| Formula | Symmetry | Case | Theory | Remark | Result |
|---|---|---|---|---|---|
| zinc-blende CdTe | F-43m | interstitial Zn | DD-RSH-CAM | a lower state may be missing; a charge may not be stable; this method missed its lab check on levels | zero phonon line (hole capture at charge +1) 1.54 eV; relaxation energy (hole capture at charge +1) 0.31 eV; mean phonon energy (hole capture at charge +1) 16 meV; lower bound on the Huang Rhys factor (hole capture at charge +1) 19.5; classical barrier to nonradiative capture (hole capture at charge +1) 1.23 eV; emission peak if radiative (hole capture at charge +1) 1.23 eV |
| YAG (Al5Y3O12) | - | Li incorporated on the Y sublattice | r²SCAN with HSE06 band edges + a polaron self-interaction correction | - | zero phonon line (electron capture at charge -1) 4.02 eV; relaxation energy (electron capture at charge -1) 1.28 eV; mean phonon energy (electron capture at charge -1) 67 meV; lower bound on the Huang Rhys factor (electron capture at charge -1) 19.0; classical barrier to nonradiative capture (electron capture at charge -1) 1.47 eV; emission width at 300 K (electron capture at charge -1) 0.74 eV |
| tetragonal HfSiO4 | I41/amd | Ni incorporated on the Si sublattice | r²SCAN with HSE06 band edges | this method missed its lab check on levels | zero phonon line (hole capture at charge -2) 3.84 eV; relaxation energy (hole capture at charge -2) 0.92 eV; mean phonon energy (hole capture at charge -2) 80 meV; lower bound on the Huang Rhys factor (hole capture at charge -2) 11.4; classical barrier to nonradiative capture (hole capture at charge -2) 2.34 eV; emission width at 300 K (hole capture at charge -2) 0.67 eV |
| alpha-AlF3 | - | Er incorporated on the Al sublattice | r²SCAN with HSE06 band edges + a polaron self-interaction correction | - | zero phonon line (electron capture at charge +1) 8.67 eV; relaxation energy (electron capture at charge +1) 2.58 eV; mean phonon energy (electron capture at charge +1) 64 meV; lower bound on the Huang Rhys factor (electron capture at charge +1) 40.6; classical barrier to nonradiative capture (electron capture at charge +1) 3.58 eV; emission width at 300 K (electron capture at charge +1) 1.04 eV |
| orthorhombic ordered Mg0.5Zn0.5O | Pmc21 | Na incorporated on the Zn sublattice, atomically ordered alloy | DD-RSH-CAM | this method missed its lab check on levels | zero phonon line (electron capture at charge 0) 3.53 eV; relaxation energy (electron capture at charge 0) 1.28 eV; mean phonon energy (electron capture at charge 0) 53 meV; lower bound on the Huang Rhys factor (electron capture at charge 0) 24.3; classical barrier to nonradiative capture (electron capture at charge 0) 0.99 eV; emission peak if radiative (electron capture at charge 0) 2.25 eV |
| HfZrO4 | Cmmm | Rh on Hf's site | r²SCAN with HSE06 band edges | - | zero phonon line (electron capture at charge 0) 3.41 eV; relaxation energy (electron capture at charge 0) 0.79 eV; mean phonon energy (electron capture at charge 0) 79 meV; lower bound on the Huang Rhys factor (electron capture at charge 0) 10.1; classical barrier to nonradiative capture (electron capture at charge 0) 2.17 eV; emission width at 300 K (electron capture at charge 0) 0.62 eV |
| cubic ordered ZnSe0.25S0.75 | P-43m | Ir incorporated on the Zn sublattice, atomically ordered alloy | r²SCAN with HSE06 band edges | - | zero phonon line (electron capture at charge +1) 2.03 eV; relaxation energy (electron capture at charge +1) 0.32 eV; mean phonon energy (electron capture at charge +1) 28 meV; lower bound on the Huang Rhys factor (electron capture at charge +1) 11.4; classical barrier to nonradiative capture (electron capture at charge +1) 2.27 eV; emission width at 300 K (electron capture at charge +1) 0.32 eV |
| tetragonal ordered AlSb0.5As0.5 | P-4m2 | Cr in an interstitial position, atomically ordered alloy | HSE06 hybrid DFT | a lower state may be missing; a charge may not be stable; this method missed its lab check on levels | zero phonon line (electron capture at charge +2) 1.14 eV; relaxation energy (electron capture at charge +2) 0.14 eV; mean phonon energy (electron capture at charge +2) 31 meV; lower bound on the Huang Rhys factor (electron capture at charge +2) 4.6; classical barrier to nonradiative capture (electron capture at charge +2) 1.81 eV; emission peak if radiative (electron capture at charge +2) 1.01 eV |
| Mg3CdTe4 | P-43m | Ti on Mg's site, an ordered alloy | r²SCAN+rVV10 with HSE06 band edges | this method missed its lab check on levels | zero phonon line (electron capture at charge +1) 1.44 eV; relaxation energy (electron capture at charge +1) 0.25 eV; mean phonon energy (electron capture at charge +1) 24 meV; lower bound on the Huang Rhys factor (electron capture at charge +1) 10.8; classical barrier to nonradiative capture (electron capture at charge +1) 1.39 eV; emission width at 300 K (electron capture at charge +1) 0.28 eV |
| monoclinic ordered Sc0.125Al0.875N | Cm | vanadium incorporated on the Al sublattice, ordered-alloy cell, site 2a, N coordination number 4, mean interatomic distance to these N atoms 1.91 Å | HSE06 hybrid DFT | this method missed its lab check on levels | zero phonon line (electron capture at charge +1) 2.89 eV; relaxation energy (electron capture at charge +1) 0.86 eV; mean phonon energy (electron capture at charge +1) 94 meV; lower bound on the Huang Rhys factor (electron capture at charge +1) 9.2; classical barrier to nonradiative capture (electron capture at charge +1) 1.19 eV; emission peak if radiative (electron capture at charge +1) 2.02 eV |
| cubic ordered In0.25Al0.75As | P-43m | Re incorporated on the In sublattice, atomically ordered alloy | HSE06 hybrid DFT | - | zero phonon line (electron capture at charge +1) 1.46 eV; relaxation energy (electron capture at charge +1) 0.09 eV; emission peak if radiative (electron capture at charge +1) 1.37 eV; emission width at 300 K (electron capture at charge +1) 0.16 eV |
| MgZn7Se8 | F-43m | As on Mg's site, an ordered alloy | r²SCAN with HSE06 band edges | - | zero phonon line (hole capture at charge 0) 1.86 eV; relaxation energy (hole capture at charge 0) 0.82 eV; mean phonon energy (hole capture at charge 0) 12 meV; lower bound on the Huang Rhys factor (hole capture at charge 0) 70.1; classical barrier to nonradiative capture (hole capture at charge 0) 0.32 eV; emission width at 300 K (hole capture at charge 0) 0.49 eV |